DFT results

1. EuTaO4 (europium orthotantalate) (space group P2/c), T/K = 600: r2SCAN lattice thermal conductivity (a) 4.1 W/(m K), lattice thermal conductivity (b) 3.0 W/(m K), lattice thermal conductivity (c) 4.3 W/(m K)
2. AgZnInF6 (space group P-31c), hole carriers: r²SCAN + SOC (remark: The holes are so heavy that they may hop rather than move in bands, which the calculation assumes) Seebeck coefficient at 900 K (doping 1e+18 per cm³) 867 μV/K, Seebeck coefficient at 900 K (doping 1e+19 per cm³) 669 μV/K, Seebeck coefficient at 900 K (doping 1e+20 per cm³) 470 μV/K, Seebeck coefficient at 900 K (doping 1e+21 per cm³) 270 μV/K
3. GaSnF4 (space group C2/m), hole carriers: HSE06 + SOC highest power factor over relaxation time (300 K) 16 ×10¹⁰ W/(m K² s), highest power factor over relaxation time (600 K) 25 ×10¹⁰ W/(m K² s), highest power factor over relaxation time (900 K) 33 ×10¹⁰ W/(m K² s)
4. AgAlSnTe4 (space group I-4), n-type conduction: r²SCAN + SOC (remark: The undoped crystal's own electrons and holes change the coefficient by 10 μV/K or more up to 10¹⁹ per cm³ at 900 K, and the second set's often at heavier doping and lower temperature too. Those values hang on the gap, and on giving electrons and holes the same relaxation time. r2SCAN usually makes a gap too narrow. HSE06 gives these bands a gap of 0.96 eV) Seebeck coefficient at 300 K (doping 1e+18 per cm³) -377 μV/K, Seebeck coefficient at 300 K (doping 1e+19 per cm³) -190 μV/K, Seebeck coefficient at 300 K (doping 1e+20 per cm³) -60 μV/K, Seebeck coefficient at 300 K (doping 1e+21 per cm³) -40 μV/K